Calculated properties

r2SCAN meta-GGA predicts that diffusion of interstitial oxygen in molybdenum hemicarbide (#60) (at the highest-energy saddle point for 3D diffusion, O coordinated by 4 Mo and 3 C) has a minimum O-Mo distance of 1.94 Å, a minimum O-C distance of 2.28 Å, a distance from O to the nearest ideal Mo lattice site of 1.55 Å and an O jump distance of 1.62 Å.